Computed values

orthorhombic KBaAsO₄ [Pnma] was studied in r²SCAN, where its splitting of the top two valence bands equals 0.00 eV.
Within r²SCAN, hexagonal Ag₂HfF₆ [P6̄2m] is found to have a splitting of the top two valence bands of 0.00 eV.
P-phase NaNbO₃ [Pbcm] was studied in r²SCAN, where its splitting of the top two valence bands equals 0.00 eV.
NaCr2RhO8 [C2/m] was studied in r²SCAN, where its splitting of the top two valence bands equals 0.36 eV.
tetragonal TaO(AsO₄) [P4/n] was studied in r²SCAN, where its splitting of the top two valence bands equals 0.00 eV.
Within r²SCAN, monoclinic PrTmS₃ [P2₁/m] is found to have a splitting of the top two valence bands of 0.05 eV.
Within r²SCAN, monoclinic Ba₂Cd(OH)₆ [P2₁/c] is found to have a splitting of the top two valence bands of 0.03 eV.
tetragonal Na₂NiH₄ [I4/mmm] was studied in r²SCAN, where its splitting of the top two valence bands equals 0.33 eV.
Within r²SCAN, tetragonal Sr₂ZnTe₂F₂ [P4̄m2] is found to have a splitting of the top two valence bands of 0.00 eV.
BaCe(PO4)2 [C2/c] was studied in r²SCAN, where its splitting of the top two valence bands equals 0.06 eV.
ZrHTeI [R3m] was studied in r2SCAN+rVV10, where its splitting of the top two valence bands equals 0.33 eV.
triclinic Rb₂SnTe₃ [P1̄] was studied in r2SCAN+rVV10, where its splitting of the top two valence bands equals 0.01 eV.